DFT results

At the r²SCAN level, La4NiPt5Mn2Si8 (Fmm2) shows a volume of 18 Å³ per atom.
At the r²SCAN level, the (10-11) surface of KRuO3 (R-3m) (13.4 Å film) shows a surface energy of 0.5 J/m².
At the r²SCAN-L level, substitutional Bi on the Si site (BiSi) in Nb3Si2 (P4/mbm) (substitution level 1/12) shows a density of states within about 0.4 eV of the Fermi level of 0.593 states/eV per atom.
At the optPBE-vdW level, a (110) slab of NaCl-type cerium nitride (film thickness 8.8 Å) shows a surface energy of 1.8 J/m².
At the v2-sregTM level, a (010) film of MoPt5 (about 12 Å thick, with Ni for the outermost Pt) shows a density of states within about 0.2 eV of the Fermi level of 1.186 states/eV per atom.
At the r²SCAN level, substitutional H on the O site (H(O)) (next to 3 V) in CaV2O5 (P2_1/m) (substitution level 1/20) shows a net spin moment of the cell of 1 μB and a largest spin moment on one atom of 1.066 μB.
According to BLYP, Ba2MoO4 (I4/mmm) has a density of states within about 0.4 eV of the Fermi level of 0.404 states/eV per atom.
According to rev-vdW-DF2, the (100) surface of ZrPd2Cu (Pmmn) (4.6 Å film) has a work function of 4.7 eV.
According to r²SCAN+SOC, a neutral In vacancy defect (VIn) in Zr4InC2Se (P-6m2) (calculated in a cell of 32 atoms) has a density of states within about 0.4 eV of the Fermi level of 0.322 states/eV per atom.
According to r²SCAN, substitutional Ga on the Ti site (GaTi) in Ruddlesden–Popper Sr3Ti2O7 (I4/mmm) (substitution level 1/8) (remark: doubtful: the moment doesn't fit the electron count, so bands are partly filled on this k-mesh) has a net spin moment of the cell of 0.811 μB and a largest spin moment on one atom of 0.104 μB.
At the r²SCAN level, ordered ScSi0.25Ge0.75 (Cm) shows a density of states within about 0.4 eV of the Fermi level of 0.477 states/eV per atom and an energy of mixing from ScSi and ScGe in the Cmcm structure of 4.800 meV/atom.
At the DFT-LDA level, Sn substituting for W (site 1 of 2) in Ta3W4N7 (P-6m2) (8.33% Sn) shows a density of states within about 0.4 eV of the Fermi level of 0.312 states/eV per atom.